First-principles data

At the vdW-DF3-opt2 level, Pt1 Rh1 Si2 Sr2 in P4̄m2 shows a density of states within about 0.2 eV of the Fermi level of 0.398 states/eV per atom.
According to BLYP, Hg1 Pb3 Se4 in P4/mmm has a density of states within about 0.2 eV of the Fermi level of 0.102 states/eV per atom.
According to r2SCAN, Au2 Cu1 Ga1 in Fm3̄m has a density of states within about 0.2 eV of the Fermi level of 0.266 states/eV per atom and a mean Fermi velocity of 12.68 10⁵ m/s.
At the r2SCAN level, Au2Ag6P in Immm shows a density of states within about 0.2 eV of the Fermi level of 0.291 states/eV per atom, a shear modulus (Hill average) of 23.45 GPa, a Young's modulus (Hill average) of 65.81 GPa, a Poisson's ratio (Hill average) of 0.403, a longitudinal speed of sound in a polycrystal of 3.539 km/s and a transverse speed of sound in a polycrystal of 1.428 km/s.
According to PBEsol, Ga3BN3P in Cm (at 9 GPa) has a density of states within about 0.2 eV of the Fermi level of 0.049 states/eV per atom.
According to TPSS, B2 TiRu (uniaxially strained by -0.5% along [111]) has a density of states within about 0.2 eV of the Fermi level of 0.263 states/eV per atom, a mean Fermi velocity of 6.846 10⁵ m/s, an energy relative to the unstrained cell of 0.386 meV/atom and a uniaxial stress, positive in tension of -1.285 GPa.
At the r2SCAN level, Fe1 Pd2 Se2 in Ibam (uniaxially strained by -1.6% along [010]) shows a density of states within about 0.2 eV of the Fermi level of 0.560 states/eV per atom, a spin polarisation near the Fermi level of 3.77 % and a largest spin moment on one atom of 2.799 μB.
According to HSEsol, Pt3Si in C2/m (+0.75% biaxial strain in the (001) plane) has a density of states within about 0.2 eV of the Fermi level of 0.142 states/eV per atom.
At the r2SCAN level, C5 Si2 Ti1 V2 in P3m1 (lattice parameters set to W₂TiSi₂C₅ values) shows a density of states within about 0.2 eV of the Fermi level of 0.317 states/eV per atom, a spin polarisation near the Fermi level of 41.48 % and a largest spin moment on one atom of 0.710 μB.
At the HSE06 level, Co3 La2 Mn1 P4 in P4̄m2 shows a density of states within about 0.2 eV of the Fermi level of 0.293 states/eV per atom, a shear modulus (Hill average) of 88.08 GPa, a Young's modulus (Hill average) of 219.7 GPa, an elastic constant C11 of 281.3 GPa, an elastic constant C12 of 94.15 GPa and an elastic constant C13 of 98.29 GPa.
According to r2SCAN-L, Hf4CrFe3 in P4/mmm has a density of states within about 0.2 eV of the Fermi level of 0.553 states/eV per atom, a spin polarisation near the Fermi level of -59.09 % and a largest spin moment on one atom of 1.675 μB.
At the vdW-DF2 level, Cu1 Fe3 Ni1 Pt1 in Pm shows a density of states within about 0.2 eV of the Fermi level of 0.813 states/eV per atom, a spin polarisation near the Fermi level of -57.28 % and a largest spin moment on one atom of 2.676 μB.